First-principles data

Task: estimate the DFT (PBEsol) result for a (100) slab of tetragonal In3Pd4Hf [I4/mmm, #139] (slab thickness = 4.6 Å).
Answer: surface energy 1.1 J m-2

Q: What does PET-OMat-S (machine-learned potential) give for tetragonal CoIrCaSi2 [I-4m2, #119] (remark: without LO-TO splitting)?
A: The highest optical phonon frequency at Γ is 413 1/cm.

Q: What does DFT (PBEsol) give for the (11-20) surface of SrAuBi [P63mc] (7.2 Å film)?
A: The E_vac − E_CBM is 3.7 eV.

Task: estimate the DFT-LDA result for a (110) slab of tetragonal Zn4AgAu5 [P4/mmm, #123] (slab thickness = 4.3 Å) (remark: doubtful: it includes the strain energy of another functional's geometry).
Answer: surface energy 1.6 J m-2

Q: What does r2SCAN meta-GGA give for orthorhombic Zn5Co2La [Immm, #71]?
A: The D(E) averaged from about 0.2 eV below to about 0.2 eV above EF is 0.537 states/eV per atom.

Task: estimate the rVV10 result for a 2D sheet of tetragonal RuS [P4/nmm, #129] (2-layer).
Answer: work function φ 4.9 eV

Task: estimate the r2SCAN meta-GGA result for a neutral F monovacancy (site 1 of 3) in orthorhombic Mo2BaF8 [Immm, #71] (supercell of 33 atoms) (remark: not the ground state).
Answer: total spin moment ms of the cell 19 μ_B and maximum local spin moment 2.058 μ_B

Q: What does r2SCAN meta-GGA give for Be substituting for Ga (site 2 of 3) in InGa5PAs5 [P2] (1 in 10)?
A: The substitution energy is 0.8 eV.

Q: What does DD-PBE0+SOC give for a neutral Zn-on-Hg antisite in trigonal ordered Mg0.25Hg0.25Zn0.5Te [P3m1, #156] (supercell of 32 atoms)?
A: The theoretical widest DOS gap near the Fermi level EF is 1.107 eV and the theoretical electronic gap between occupied and empty levels is 1.107 eV.

Task: estimate the r2SCAN meta-GGA result for trigonal ordered Cd4.5Zn6.5AlO12 [P3, #143] (distant dopant pair) (remark: doubtful: the reference from which the result counts may be unsound).
Answer: energy of the pair relative to the two isolated defects 1.151 eV

Q: What does DFT-LDA give for the (101) surface of Y3Ag2In [P4/mmm] (6.8 Å film) (remark: doubtful: it includes the strain energy of another functional's geometry)?
A: The surface energy is 1.4 J m-2.

Task: estimate the DFT (PBEsol) result for trigonal Cd2ZnBe3Se3Te3 [P31m, #157].
Answer: average electron effective mass 0.14 m0

Task: estimate the LAK result for a (010) slab of monoclinic BeCs2O2 [C2/m, #12] (slab thickness = 11.7 Å) (remark: doubtful: it includes the strain energy of another functional's geometry).
Answer: surface energy 0.2 J m-2

Task: estimate the r2SCAN meta-GGA result for gillardite (H6Cu3NiO6Cl2).
Answer: maximum local spin moment 1.699 μ_B

Q: What does HSE06 hybrid DFT give for a (110) slab of tetragonal Ni4Co [I4/m, #87] (slab thickness = 7.8 Å)?
A: The theoretical band gap Eg is 0.0 eV.

Q: What does DFT (PBEsol) give for monoclinic ordered Ga0.5Al1.5NP [Cm, #8] (remark: without LO-TO splitting)?
A: The highest optical phonon frequency at Γ is 653 1/cm.

Task: estimate the GAM result for Bi incorporated on the S sublattice (site 1 of 3) in wurtzite-stannite ZnCu2GeS4 (substitution level 1/16) (remark: doubtful: it includes the strain energy of another functional's geometry).
Answer: substitution energy 2.7 eV

Q: What does DFT (PBEsol) give for the (10-10) surface of GaAl2As3 [P63mc] (10.4 Å film)?
A: The surface energy is 0.7 J m-2.

Q: What does HSE06 hybrid DFT give for the (001) surface of BaAs2P [C2/m] (13.5 Å film)?
A: The E_vac − E_CBM is 3.1 eV.

Q: What does PET-OMAD-S (machine-learned potential) give for a neutral Mg monovacancy in tetragonal MgCaP [I4/mmm, #139] (supercell size: 30 atoms, reference: pure elements)?
A: The E_form is 0.6 eV.

Q: What does DFT (PBEsol) give for a (101) slab of tetragonal GaZn2Ti3 [P4/mmm, #123] (slab thickness = 8.1 Å)?
A: The D(E) averaged from about 0.2 eV below to about 0.2 eV above EF is 1.395 states/eV per atom.

Task: estimate the DFT (PBEsol) result for the (10-11) surface of Pd3S2 [R32] (4.4 Å film).
Answer: surface energy 0.7 J m-2

Q: What does DFT (PBEsol) give for orthorhombic CuSr2S3 [Immm, #71]?
A: The E_form is -1.5 eV per atom.

Q: What does r2SCAN+D3(BJ)+SOC give for tetragonal Ta4HfC5 [I4/m, #87]?
A: The D(E) averaged from about 0.4 eV below to about 0.4 eV above EF is 0.278 states/eV per atom.